Computed values

| formula | symmetry | system | functional | remark | E_vac − E_F [eV] |
|---|---|---|---|---|---|
| VRh8 | - | (100) film, about 8 Å thick ({110} on the underlying cubic axes), with Co for the outermost Rh | LDA | doubtful | 4.4 |
| CoCuAl5 | R3m | (11-20) surface, 5.6 Å film | PBEsol | - | 4.3 |
| Mo1 Pd1 Ta2(110) | P4/mmm, #123 | t_film = 4.6 Å | r²SCAN+SOC | - | 4.4 |
| WRu2Ga | P4/mmm | (110) surface, 4.2 Å film | optB88-vdW | - | 5.1 |
| Sc2 Se1(100) | Pnma, #62 | t_film = 14.4 Å | PBEsol | - | 3.5 |
| Ni3 Se4 Te2(110) | C2/m, #12 | t_film = 3.6 Å | LDA | - | 4.8 |
| Al1 As1 B2 P2 | - | thin (100)-oriented layer, thickness ≈ 9 Å, indices referred to the ordered cell, N substituted for the outermost As | PBEsol | - | 4.8 |
| F3 Ni1 | - | thin (11-20)-oriented layer, about 10 Å thick, with bromine in place of the outermost fluorine | r2SCAN | - | 6.2 |
| Ga5 Pt1 Rh4(110) | P4/mmm, #123 | t_film = 6.2 Å | r²SCAN+SOC | - | 4.8 |
| Pt2 Si3(10-10) | P6_3/mmc, #194 | t_film = 10.1 Å | SG4 | - | 4.8 |
| B1 Ir1 N1 Sr1(100) | P4/nmm, #129 | t_film = 16.9 Å | r2SCAN | - | 3.6 |
| LaIrIn2 | Cmcm | (001) surface, 12.2 Å film | HSE06 | - | 3.8 |